Computed values

gas-phase reaction Co(iPr-amd)2 → Co(iPr-amd)(CH3) + CH3CH(CH3)NC(CH3)NCHCH3, iPr-amd: N,N'-diisopropylacetamidinate by ωB97M-V//PBE0-D3(BJ) (remark: not checked against measurements) → ΔH$_{rxn}$ at 298 K 242.5 kJ mol⁻¹